Calculated properties

Within HSE06, the (101) surface of Ba4SnF10 in I4/m (10.3 Å film) is found to have a computed band gap E<sub>g</sub> of 5.02 eV.
the ordered Cd<sub>0.2</sub>Hg<sub>0.8</sub>S (010) surface in Cm, #8 (6.2 Å film) was studied in HSE06, where its computed band gap E<sub>g</sub> equals 1.83 eV.
the MgLaPd<sub>4</sub>In<sub>2</sub> (11-20) surface in R-3m, #166 (6.8 Å film) was studied in HSE06, where its computed band gap E<sub>g</sub> equals 0.00 eV.
The (010) surface of Ti3Mo2Pt in Cmmm (13.2 Å film) was studied in HSE06, where its computed band gap E<sub>g</sub> equals 0.00 eV.